ClF3 on F-functionalized α-cristobalite SiO2(101) (4.9 F per nm²) (0.61 intact molecules per nm²) was studied in ωB97M-V//r²SCAN+rVV10 (remark: not checked against measurements), where its adsorption energy (negative if bound) equals -0.31 eV.
The reaction Si2H6 → SiH3* + SiH3* (dissociative adsorption) on bare HfO2(-111) (monoclinic) (simulation cell of area 1.31 nm²) was studied in r²SCAN+rVV10 (remark: not checked against measurements), where its adsorption energy prior to reaction (negative values indicate binding) equals -1.09 eV and its reaction energy relative to the separated reactants equals -1.48 eV.
C interstitial near the Si(001) interface with Si4O5N2 (0.7 Å into the Si from interface 2, bonded to 1 H + 3 Si at charge +2, bonded to 3 Si at charge -2) was studied in HSE06 hybrid DFT (remark: one site in one model), where its total spin magnetic moment (q = 0) equals 0.00 μB, its nearest-neighbor distance of the C atom, to Si, charge state 0 equals 1.753 angstrom and its partial charge of the carbon atom from intrinsic atomic orbitals, charge state 0 equals -1.21 e.
Within rev-vdW-DF2, dissociation of adsorbed SiFCH3 into adsorbed CH3 and SiF on the (110) surface of tetragonal MoSi2, Mo/Si-terminated is found to have a C-Si bond length in the transition state (breaking bond) of 2.49 angstrom, a magnitude of the TS imaginary frequency with the slab atoms held fixed of 189 cm-1, a transition-state net Bader charge of the adsorbate of -0.61 e and a ZPVE correction to the forward barrier height of -0.02 eV.
Helium in an interstitial position in trimolybdenum silicide (Pm-3n) (another low-energy site, He coordinated by 3 Mo and 1 Si, 1.66 Å from the closest ideal Si lattice site) was studied in RPBE on rescaled r²SCAN geometries (remark: not checked against measurements), where its relative energy E_rel with respect to the site most favoured by r2SCAN (He with 3 Mo and 2 Si neighbours, no zero-point correction) equals 0.25 eV.
Within r2SCAN meta-GGA, an In atom (bonded to 6 O; 2.96 Å from the defect) at an O vacancy holding one H (charge -1; as H on metal; the missing O was bonded to 1 In, 1 Ga and 1 Zn; nearest metals Zn at 1.5 Å, Ga at 1.8 Å, In at 2.0 Å, Ga at 2.7 Å and Zn at 3.5 Å) in amorphous In-Ga-Zn-O (In:Ga:Zn = 2:1:1) (remark: not checked against measurements; a learned potential made the glass; the structure isn't a minimum in HSE06; it may ionize in a larger cell; metals trap two of the electrons, and in HSE06 such forms are almost never as stable as charge +1; without the cell's charged background, about 0.2 eV higher per unit of positive charge; with the core hole its sign may differ) is found to have an In 1s binding energy shift in the initial-state approximation, relative to the In mean in the pristine film of -0.70 eV and an initial-state In 1s core-level shift (CLS) from the same atom's binding energy in the pristine structure of -0.10 eV.
Within LAK on r²SCAN geometries, an O atom (bonded to 3 In and 1 Zn; to 2 In, 1 Ga and 1 Zn without the defect; 2.14 Å from the defect) at an O vacancy holding one H (charge +1; as H on metal; the missing O was bonded to 3 In and 1 Zn; nearest metals In at 1.8 Å, Zn at 2.0 Å, In at 2.2 Å, Ga at 3.5 Å and Zn at 3.7 Å) in amorphous In-Ga-Zn-O (In:Ga:Zn = 2:1:2) (remark: such values missed their lab check; a learned potential made the glass; includes a lasting rearrangement of the glass) is found to have a ¹⁷O quadrupole coupling constant (C_Q) of 1.86 MHz.
the decomposition of surface-bound SiH4 to surface-bound SiH3 and H on Rh(111) with 11.9 coadsorbed F atoms per nm² (A = 1.01 nm²) was studied in harmonic transition-state theory on RPBE//rev-vdW-DF2, where its log10 of the probability of reaction per impinging gas molecule at 300 °C, provided the layer does not block it equals -12.8.
The boron-fluorine pair (B_Mg–F_O) in B1 magnesium oxide (charge 0, Cs symmetry, atom: the defect's B, with 2 O and 3 Mg as neighbours) was studied in r2SCAN meta-GGA, where its Einstein frequency along the stiffest axis (all other atoms fixed) equals 841 cm-1, its ν̃_E (intermediate-stiffness axis, all other atoms fixed) equals 640 cm-1 and its Einstein wavenumber along the softest principal axis (all other atoms fixed) equals 439 cm-1.
SiFI3* dissociation to SiFI2* + I* on the CoSi2(110) surface exposing both Co and Si was studied in harmonic transition-state theory on rev-vdW-DF2 (remark: this method missed its lab check on barriers), where its log10(k1/s⁻¹), forward step, T = 200 °C equals 11.9, its log10(k1/s⁻¹), forward step, T = 300 °C equals 12.1, its log10(k1/s⁻¹), forward step, T = 400 °C equals 12.3, its log10 of the reverse rate coefficient in s⁻¹ per surface site at 300 °C, for unit coverages of the reacting species equals -1.4 and its log10 of the reactive uptake coefficient per gas-surface collision at T = 300 °C equals 0.0.
The hafnium-magnesium pair (Hf_Ga–Mg_Ga) in β-gallium(III) oxide (C2/m) (charge +1, spin 1/2, on the Ga site with 6 O at a mean 2.00 Å and the Ga site with 6 O at a mean 2.00 Å, about C1 symmetry, nucleus: Mg with 6 O at 1.98 to 2.12 Å, part of the defect, 2.12 Å from the atom with the most spin) was studied in DD-PBE0 on HSE06 geometries (remark: the sign means little, as η is near 1), where its magnesium-25 quadrupole coupling constant eQV_zz/h equals 7.09 MHz.
in-diffusion of B at Si/Ti-terminated C54-TiSi2(131) (axes a < b < c, 1.4 B atoms/nm², from its most stable site up to 2.15 Å deep to that 2.15 to 4.3 Å deep) was studied in RPBE on rescaled rev-vdW-DF2 geometries (remark: not checked against measurements; the saddle leads to a state with a displaced host atom), where its overall ΔE‡ (no ZPE correction) equals 1.17 eV.